DFT results

According to revTPSS, Cd4Pb2S3Se3 (P3m1) has an electron effective mass of 0.33 electron masses. According to DFT-LDA, GeO2 (I-4m2) has an electron effective mass of 0.66 electron masses. At the r2SCAN meta-GGA level, NaPt2S3 (R-3m) shows an electron effective mass of 0.43 electron masses. At the PBE+D3+SOC level, Mg2PCl (P3m1) shows an electron effective mass of 0.25 electron masses.